DFT results

At the r2SCAN molecular dynamics level, the recoil ejection of HfF from the surface of F-exchanged hydroxylated monoclinic HfO₂(-111) slab with 2.3 terminal and 2.3 bridging OH nm⁻² and 4.6 F nm⁻² in place of OH (HfF (bridging ligands included) given a 19.54 eV kick normal to and out of the surface, 5 Hf-O, 1 Hf-F and 1 F-Hf bonds to the surface, Hf lying 1.19 Å below the top atom, 1.31 nm² lateral cell, 0 K, one MD run, desorbing fragment = kicked atoms with retained ligands, minus any that broke loose) (remark: may be off, as the trajectory didn't conserve energy well) shows a sphere-projected magnetic moment of the leaving fragment at 13.5 fs of 0.00 μB, a sphere-projected magnetic moment of the leaving fragment at 24.76 fs of 0.00 μB, a sphere-projected magnetic moment of the leaving fragment at 39.91 fs of 0.00 μB, a sphere-projected magnetic moment of the leaving fragment at 57.35 fs of 0.00 μB, a sphere-projected magnetic moment of the leaving fragment at 78.63 fs of 0.00 μB and a sphere-projected magnetic moment of the leaving fragment at 112.2 fs of 0.00 μB.